{"compound": "Zn-site Sn near the a-Al2O3/a-InGaZn4O7 interface", "system": "2.7 Å from interface 2 in a-InGaZn4O7, coordinated by 4 O", "method": "HISS", "remark": "one site in one model; one charge is only metastable; the glass itself may hold the carrier; the same calculation in HSE06 missed its lab check", "transition level above valence band of amorphous InGaZn4O7 (+2/+1) [eV]": 3.80}
{"compound": "O-site C near the a-HfO2/a-InGaZn4O7 interface", "system": "in the amorphous HfO2, 0.2 Å away from interface 1", "method": "r2SCAN", "remark": "one site in one model; a metastable level in HSE06; includes a wider rearrangement of the stack; an unsure charge correction; its depth differs with its charge; the same calculation in HSE06 missed its lab check", "transition level above valence band of amorphous InGaZn4O7 (+5/+4) [eV]": 0.55}